compound	case	method	remark	vertical transition level relative to the valence band maximum of Al0.25Ga0.75N, q = +1 → 0 [eV]	energy gained by relaxing the defect in charge state 0 from the geometry of charge state +1 [eV]	vertical transition level relative to the valence band maximum of Al0.25Ga0.75N, q = 0 → +1 [eV]	energy gained by relaxing the defect in charge state +1 from the geometry of charge state 0 [eV]	1D configuration coordinate offset ΔQ, charge states +1/0 [amu^½ Å]
V_Al near the Al2O3/Al0.25Ga0.75N(0001) interface	3.4 Å inside Al0.25Ga0.75N from its Ga-polar (0001) interface with Al2O3 (interface 1), bonded to 4 N	HSE06 hybrid DFT	one site in one model; a broken-symmetry spin state; this method missed its lab check	1.31	0.47	0.23	0.62	1.7